compound; case; method; remark; isotropic ²⁹Si hyperfine coupling a [MHz]; axial ²⁹Si hyperfine coupling b (A∥ = a + 2b) [MHz]
diamond cubic silicon; Re_{Si}, charge +1, spin 1, about Td symmetry, nucleus: Si with 3 Si at 2.37 Å and 1 Re at 2.41 Å, 2.41 Å from the atom with the most spin, mean of 4 alike; PBEsol on HSE06 geometries; "another electronic state than HSE06's; not a gapped ground state in this method; the isotropic part lacks core polarization"; 6.78; 0.30